DFT results

Q: What does PBEsol on HSE06 geometries give for interstitial Al in wurtzite AlN (space group P63mc) (charge 0, spin 1/2, about Cs symmetry, nucleus: Al with 3 N at 1.85 to 2.00 Å and 6 Al at 2.30 to 2.57 Å, part of the defect, 2.3 Å from the atom with the most spin) (remark: the isotropic part lacks core polarization)?
A: The isotropic hyperfine parameter a for ²⁷Al is 17.4 MHz and the axial hyperfine coupling constant b of ²⁷Al with A∥ = a + 2b is 17.3 MHz.